Computed values

BN (space group F-43m), Ti on B's site, charge 0, spin 1/2, about D2d symmetry, nucleus: B with 4 N at 1.55 to 1.57 Å, 4.44 Å from the atom with the most spin, mean of 8 alike; r2SCAN on HSE06 geometries; quadrupole coupling eQVzz/h of ¹¹B -0.12 MHz; net spin on the atom (in its Voronoi cell) 0.000 electrons